Na3PuO4 [Fmmm] | r²SCAN | maximum atom-resolved spin moment: 2.690 μB
delafossite AgInO2, Cr_Ag defect, 25% Cr substitution | r2SCAN+SOC (remark: doubtful: differences from other cells or methods may come from unequal k-meshes, smearings or other settings) | maximum atom-resolved spin moment: 4.067 μB
tetragonal CrGeO4 [I4_1md], (110) slab, 8.8 Å thick | HSE03 | maximum atom-resolved spin moment: 1.960 μB
cubic K2SrNiN6O12 [Fm-3] | r²SCAN | maximum atom-resolved spin moment: 1.477 μB